First-principles data

According to r2SCAN, the nitrogen recoil atom in silicon nitride (Si$_3$N$_4$) (β-Si3N4 structure, on a threefold axis, bonded to 3 Si, 182-atom cell at 0 K, kicked along [-0.81 1 -0.19 -0.42], 18° from pointing at a bonded neighbour, on a line that passes 0.6 Å from the Si atom 1.6 Å ahead, one trajectory after a recoil of 32.6 eV) (remark: not checked against measurements) has a maximum potential energy along the trajectory relative to the perfect crystal of 26.19 eV.

According to RPBE on r2SCAN geometries, a recoiling Si atom in Si (Fd-3m) (bonded to 4 Si, 144-atom cell at 0 K, kicked along [0.78 0.26 1], 25° from pointing at a bonded neighbour, on a line that passes 0.9 Å from the Si atom 3.7 Å ahead, one trajectory after a recoil of 20.6 eV) (remark: not checked against measurements) has a maximum potential energy along the trajectory relative to the perfect crystal of 16.16 eV.

At the RPBE on r2SCAN geometries level, the aluminum recoil atom in alumina (Al$_2$O$_3$) (structure: corundum, PKA coordination: 6 O, cell: 190 atoms, temperature: 0 K, recoil angle to [10$\bar{1}$0]: ~3°, angle from head-on to a bonded neighbor: 37°, impact parameter: 0.6 Å (Al atom 2.7 Å ahead), recoil energy: 88.7 eV, one trajectory) (remark: not checked against measurements) shows a maximum potential energy along the trajectory relative to the perfect crystal of 57.28 eV.

At the r2SCAN molecular dynamics level, the carbon recoil atom in cubic silicon carbide (SiC) (F$\bar{4}$3m) (4-fold coordinated by Si, 184 atoms in the cell, 0 K, knock-on direction ≈3° from [111] and 68° from an outward bond vector, Si atom 3.2 Å ahead and 1.6 Å off that line, one run with recoil energy 20.6 eV) shows an E$_{pot}$(t = 272.25 fs) − E$_{pot}$(perfect crystal) of 11.48 eV.

At the PBEsol on r2SCAN geometries level, a recoiling Al atom in AlN (P63mc) (wurtzite structure, bonded to 4 N, 192-atom cell at 0 K, kicked about 3° off the line of one of its bonds, away from that neighbour, 67° from pointing at a bonded neighbour, 72° from the c axis, on a line that passes 1.3 Å from the Al atom 4.2 Å ahead, one trajectory after a recoil of 29.7 eV) (remark: not checked against measurements) shows a maximum potential energy along the trajectory relative to the perfect crystal of 21.74 eV.